Q: What does r2SCAN give for CrIr$_{2}$Ru$_{3}$ in #38?
A: The density of states within about 0.4 eV of the Fermi level is 0.818 states/eV per atom and the energy of mixing from CrRu5 and CrIr5 in the Amm2 structure is -68.29 meV/atom.

Task: estimate the BEEF-vdW result for the Ga$_{\mathrm{Zn}}$ defect in Zr$_{3}$Pd$_{3}$Zn$_{2}$Al in #8 (1 in 12).
Answer: density of states within about 0.4 eV of the Fermi level 0.704 states/eV per atom

Task: estimate the MS0 result for the W$_{\mathrm{Hf}}$ defect (site 3 of 3) in ordered Hf$_{1.5}$Ti$_{1.5}$CN$_{2}$ in #156 (1 in 12).
Answer: density of states within about 0.4 eV of the Fermi level 0.307 states/eV per atom

Q: What does HISS give for the Ga$_{\mathrm{Si}}$ defect (4-fold site) in Sr$_{2}$Cu$_{4}$ZnSi$_{3}$ in #21 (1 in 9)?
A: The density of states within about 0.4 eV of the Fermi level is 0.297 states/eV per atom.

Task: estimate the vdW-DF-cx result for the neutral Mg$_{\mathrm{Sb}}$ defect in Mg$_{7}$Sb in #187 (48-atom cell) (remark: doubtful).
Answer: density of states within about 0.4 eV of the Fermi level 0.430 states/eV per atom

Task: estimate the r2SCAN+SOC result for the neutral Vac$_{\mathrm{Al}}$ defect in MgZr$_{3}$Pt$_{2}$PdAl$_{2}$ in #8 (27-atom cell).
Answer: density of states within about 0.4 eV of the Fermi level 0.575 states/eV per atom

Task: estimate the LDA result for ordered Sn$_{1.5}$Si$_{0.5}$Se$_{3}$O in #21.
Answer: density of states within about 0.4 eV of the Fermi level 0.318 states/eV per atom

Q: What does LDA give for the neutral Vac$_{\mathrm{P}}$ defect (10-fold site) in Ni$_{12}$P$_{5}$ in #2 (34-atom cell) (remark: doubtful: the average over energy may be far from the value at the Fermi level itself, and can even change the other way)?
A: The density of states within about 0.4 eV of the Fermi level is 0.546 states/eV per atom.

Task: estimate the LDA result for the Se$_{\mathrm{N}}$ defect (site 6 of 6) in HfZr$_{4}$TiN$_{6}$ in #99 (1 in 24).
Answer: density of states within about 0.4 eV of the Fermi level 0.363 states/eV per atom

Task: estimate the r2SCAN result for the neutral Vac$_{\mathrm{Au}}$ defect (14-fold site) in CaPd$_{2}$Au$_{10}$ in #2 (26-atom cell).
Answer: density of states within about 0.4 eV of the Fermi level 0.318 states/eV per atom

Q: What does r2SCAN give for a neutral In vacancy (next to 11 In and 1 Sr) in SrIn8 in I4/mmm (27-atom cell)?
A: The density of states within about 0.4 eV of the Fermi level is 0.441 states/eV per atom.

Task: estimate the r2SCAN result for a neutral Ag vacancy (site 1 of 2) in PdAg2 in Pnma (36-atom cell).
Answer: density of states within about 0.4 eV of the Fermi level 0.334 states/eV per atom

Task: estimate the PBEsol result for a neutral C vacancy (site 4 of 6) in TiSi4TaC6 in P3m1 (48-atom cell).
Answer: density of states within about 0.4 eV of the Fermi level 0.225 states/eV per atom

Q: What does PBEsol give for La3YSb4 in Cmmm?
A: The density of states within about 0.4 eV of the Fermi level is 0.198 states/eV per atom.

Q: What does PBEsol give for the Sn$_{\mathrm{As}}$ defect (4-fold site) in Sr$_{2}$MgRh$_{4}$As$_{3}$ in #21 (1 in 9)?
A: The density of states within about 0.4 eV of the Fermi level is 0.469 states/eV per atom.

Task: estimate the rVV10 result for the Nb$_{\mathrm{Hf}}$ defect in Hf$_{2}$TiS$_{2}$Se$_{4}$ in #164 (1 in 8).
Answer: density of states within about 0.4 eV of the Fermi level 0.396 states/eV per atom